According to PBEsol+D4+SOC, the (100) surface of cesium strontium chloride (CsSrCl3) (space group P4/mbm) (d_slab = 7.8 Å) has a theoretical minimum direct band gap of 4.991 eV.
According to r²SCAN+D3(BJ)+SOC, CuAlSTe (space group Cc) has a theoretical minimum direct band gap of 1.798 eV.